First-principles data

PBEsol predicts that the (001) surface of OsAl2 (space group I4/mmm) (4.1 Å film) has a surface energy γ of 2.11 J/m^2.
OFR2 predicts that a (11-20)-oriented SnNi2Sb surface (space group P-6m2) (9.8 Å film) (remark: doubtful: it includes the strain energy of another functional's geometry) has a surface energy γ of 1.30 J/m^2.
WC gives the (110) surface of LaYRuCu (space group F-43m) (12.2 Å film) (remark: doubtful: it includes the strain energy of another functional's geometry) a surface energy γ of 1.23 J/m^2.
EAM (force field) gives the (001) surface of Ni3Al (space group Pmmn) (12.8 Å film) a surface energy γ of 2.13 J/m^2.